DFT results

compound & symmetry & case & theory & remark & result & measured \\
\hline
FrAgSnF$_{6}$ & P312 & - & r2SCAN+SOC & - & mean electron mass 0.60 electron masses & - \\
Rh2In3 & - & (0001) film, about 11 Å thick & SCAN+rVV10 & - & work function 4.54 eV & - \\
MgPd$_{2}$ & Pnma & (001) face, 8.1 Å thick layer & PET-OMat-S (machine-learned potential) & - & surface energy 1.28 J/m² & - \\
Hf$_{2}$NiSi$_{2}$ & P4/mbm & - & SCAN & - & density of states within about 0.4 eV of the Fermi level 0.363 states/eV per atom & - \\
Rh$_{4}$InSn$_{6}$ & I$\bar{4}$2m & (100) face, 10.3 Å thick layer & GGA-PBEsol & - & surface energy 1.38 J/m² & - \\
Hf$_{8}$Sn & I4/mmm & (100) face, 9.5 Å thick layer & r2SCAN meta-GGA & doubtful: it includes the strain energy of another functional's geometry & surface energy 2.16 J/m² & - \\
artroeite (H$_{2}$PbAlO$_{2}$F$_{3}$) & - & - & r2SCAN meta-GGA & - & energy of formation -2.43 eV per atom & - \\
Fe$_{4}$SeS$_{5}$ & C2 & - & SevenNet-0 (machine-learned potential) & doubtful: it relaxed to a cell whose proportions differ from the given one's by over 8% & bulk modulus 91 GPa & - \\
RbLiCrO$_{4}$ & P6$_{3}$ & substitutional F on the O site (5-fold site), 1 in every 24 substituted & HSE06 hybrid DFT & - & calculated widest gap near the Fermi level 2.082 eV; calculated gap between filled and empty levels 2.037 eV; net spin moment of the cell 1 μB; largest spin moment on one atom 0.744 μB & - \\
Ir2PdGa3 & P4/mmm & (101) surface, 8.4 Å film & HSE06 hybrid DFT & - & calculated band gap 0.00 eV & - \\
CaAlB3O7 & Cmme & Ge substituting for Al, 1 in 4 & PET-OMat-S+D3(BJ) (machine-learned potential) & - & substitution energy 4.95 eV & - \\
ThNiSi & I41md & (110) surface, 10.0 Å film & r2SCAN meta-GGA & - & mean distance to the nearest neighbour 2.498 Å; distance between the film's outermost nuclei 8.492 Å; shortest distance between two atoms 2.256 Å & - \\
BaLaAuTe$_{3}$ & Cmcm & substitutional Co on the Au site, 1 in every 6 substituted & r2SCAN meta-GGA & - & lattice constant a 4.578 Å; lattice constant b 15.18 Å; lattice constant c 11.87 Å; mean distance from the doped site to its 4 nearest neighbours 2.680 Å; change in volume per atom -0.345 % & - \\
MgAg$_{2}$InF$_{7}$ weberite & - & substitutional Ti on the In site, 1 in every 4 substituted & r2SCAN meta-GGA & - & substitution energy -3.46 eV & - \\
NbCo$_{2}$Te$_{3}$ & P2$_{1}$/m & two-dimensional crystal, thickness of 2 layers & rVV10 & - & mean distance to the nearest neighbour 2.587 Å; height between the outermost atoms 10.91 Å; mean spacing of the layers 6.979 Å & - \\
K2HOBr & P21/m & (010) surface, 4.2 Å film & r2SCAN meta-GGA & - & electron affinity 1.23 eV & - \\
CaCo$_{6}$Sb$_{4}$ & P$\bar{6}$m2 & substitutional Pb on the Sb site (9-fold site), 1 in every 12 substituted & GGA-PBEsol & - & lattice constant a 7.160 Å; lattice constant c 3.881 Å; mean distance from the doped site to its 9 nearest neighbours 2.581 Å; change in volume per atom 0.943 % & - \\
HfTiBi & Pnma & (001) face, 9.1 Å thick layer & rev-vdW-DF2 & - & work function 4.12 eV & - \\
NiN2S2 & C2/m & P substituting for S, 25% P & TASK & - & calculated widest gap near the Fermi level 0.308 eV; calculated gap between filled and empty levels 0.000 eV & - \\
PtGeTe & Pca2$_{1}$ & (010) face, 12.6 Å thick layer & HISS & - & calculated band gap 0.37 eV & - \\
Ti$_{2}$GaN MAX phase & - & substitutional Ag on the Ti site, 1 in every 16 substituted & PET-MAD-S 1.6 (machine-learned potential) & - & substitution energy 3.65 eV & - \\
Pt$_{4}$Si & P4/nmm & (100) face, 3.9 Å thick layer & r2SCAN meta-GGA & - & surface energy 1.81 J/m² & - \\
Y$_{8}$C$_{4}$Bi & C2/m & (110) face, 6.9 Å thick layer & GGA-PBEsol & - & density of states within about 0.2 eV of the Fermi level 0.777 states/eV per atom & - \\
diindium tritelluride & R$\bar{3}$c & (10$\bar{1}$1) face, 12.2 Å thick layer & HSE06 hybrid DFT & - & calculated smallest direct gap 1.059 eV & bulk In2Te3 (F-43m): smallest direct gap = 1.14 eV (298 K) \\
CmAs & Fm-3m & (001) surface, 5.8 Å film & HISS & - & net moment 3.50 μB per atom & - \\
Tl$_{3}$AsSeS$_{2}$ & Cm & - & r2SCAN meta-GGA & - & density 6.904 g/cm³; mean distance to the nearest neighbour 2.609 Å; lattice constant a 7.209 Å; lattice constant b 10.28 Å; lattice constant c 6.085 Å; β of the conventional cell 117.5 ° & - \\
Ag$_{2}$PdSnF$_{8}$ & P$\bar{1}$ & (110) face, 7.5 Å thick layer & vdW-DF-cx & - & calculated band gap 0.98 eV & - \\
MoCoGe & Pnma & - & SevenNet-l3i5 (machine-learned potential) & - & bulk modulus 208 GPa & - \\
Zr$_{2}$RhAu$_{6}$ & C2/m & (010) face, 7.7 Å thick layer & r2SCAN+SOC & doubtful: it includes the strain energy of another functional's geometry & surface energy 1.62 J/m² & - \\
W$_{2}$Ru$_{3}$Ir$_{3}$ & P$\bar{6}$m2 & - & DFT-LDA & - & density of states within about 0.4 eV of the Fermi level 0.595 states/eV per atom & - \\
Hf$_{4}$Pt$_{3}$Au & Pm & substitutional Ni on the Au site, 1 in every 4 substituted & r2SCAN meta-GGA & - & density of states within about 0.4 eV of the Fermi level 0.604 states/eV per atom & - \\
Mg$_{2}$RhAu & Fm$\bar{3}$m & substitutional Mn on the Rh site, 1 in every 8 substituted & GGA-PBEsol & - & density of states within about 0.4 eV of the Fermi level 0.433 states/eV per atom; spin polarisation near the Fermi level -7.05 %; net spin moment of the cell 4.172 μB; largest spin moment on one atom 3.870 μB & - \\